Crystal; Space group; Method; Bulk elastic modulus [GPa]
Mg3Co9Si16O39(CN)F9; #1; r²SCAN+U+rVV10; 66